H2Se adsorbed on α-cristobalite SiO2(101) with 4.9 single silanols per nm², coverage 0.61 per nm², intact by r²SCAN+rVV10 → length of the shortest O-H···Se H-bond, measured from the surface H atom to the acceptor 2.49 Å, largest change in Se-H bond length on adsorption 0.004 Å